Computed values

We ran r2SCAN on Hf2TiNi2Pd2As4 [Pm, No. 6] (300 K) and found that its phonon frequency below which 50% of the heat is carried for a grain size of 100 nm is 56 cm^-1 and its phonon frequency below which 90% of the heat is carried for a grain size of 100 nm is 101 cm^-1.
When Na3LiPb2O6 [C2/m, No. 12] (300 K) is calculated with r2SCAN, the phonon frequency below which 50% of the heat is carried for a grain size of 100 nm is 59 cm^-1 and the phonon frequency below which 90% of the heat is carried for a grain size of 100 nm is 187 cm^-1.
We ran r2SCAN on HgZnS2 [I-42d, No. 122] and found that its electronic dielectric constant is 7.03, its ionic contribution to the dielectric constant is 7.59, its refractive index n is 2.65, its birefringence magnitude is 0.042, its electronic zero-frequency reflectivity R(0) is 0.205 and its electronic polarizability α_e is 14.3 Å³ per formula unit.
When Sr3EuRhO6 [R-3c, No. 167] (300 K) is calculated with r2SCAN, the phonon frequency below which 50% of the heat is carried for a grain size of 100 nm is 78 cm^-1 and the phonon frequency below which 90% of the heat is carried for a grain size of 100 nm is 194 cm^-1.
We ran r2SCAN on ScCoC2 [P4/nmm, No. 129] and found that its plasma frequency ω_p is 2.8 eV, its Fermi velocity v_F (rms) is 0.52 ×10⁶ m/s, its ħω_ln is 40 meV, its Allen–Dynes root-mean-square phonon frequency ω_2 is 55 meV, its EPC constant λ × second moment of the phonon energy ⟨ω²⟩ is 310 meV² and its phonon energy at 50% of the integrated e-ph coupling strength λ is 42 meV.
We ran r2SCAN on calcium scandium silicate [Ia-3d, No. 230] and found that its E_f is -3.5 eV atom⁻¹.
When GeSbP [Pm, No. 6] is calculated with r²SCAN and r²SCAN+rVV10, the electronic dielectric constant is 15.7, the ionic contribution to the dielectric constant is 1.58, the refractive index n is 3.96, the birefringence magnitude is 0.979, the electronic zero-frequency reflectivity R(0) is 0.356 and the electronic polarizability α_e is 15.1 Å³ per formula unit.
When ordered Ge0.5Si0.5O2 [P3121, No. 152] is calculated with r2SCAN, the gravimetric heat capacity at constant volume (298 K) is 0.583 kJ/(kg K).
When BiGaTe [Pm, No. 6] is calculated with r²SCAN+rVV10 and r²SCAN, the Frohlich coupling strength for holes is 0.374, the polaronic binding energy of a hole is 7.7 meV, the hole effective mass including the polaron correction is 0.81 m_e and the averaged LO-phonon energy E_LO is 20 meV.
When wurtz-stannite Li2CdGeO4 is calculated with r2SCAN, the average phonon frequency of the Li atoms is 428 cm^-1, the average phonon frequency of the Cd atoms is 122 cm^-1, the average phonon frequency of the Ge atoms is 294 cm^-1 and the average phonon frequency of the O atoms is 452 cm^-1.
We ran r²SCAN+rVV10 on Sb2OSe2 [C2/m, No. 12] (300 K) and found that its lattice thermal conductivity κ_L in the a direction is 0.90 W m⁻¹ K⁻¹, its LTC along the b-axis is 4.5 W m⁻¹ K⁻¹ and its c-axis lattice thermal conductivity is 1.0 W m⁻¹ K⁻¹.
We ran PBEsol + SOC on GeSbTe3 [R3m, No. 160] and found that its plasma frequency ω_p is 4.8 eV, its Fermi velocity v_F (rms) is 0.69 ×10⁶ m/s, its Fermi-level density of states g(E_F) summed over spin is 0.53 per eV per atom, its λ is 0.59, its transport EPC parameter is 0.63 and its median phonon energy weighted by α_tr²F(ω)/ω is 8.3 meV.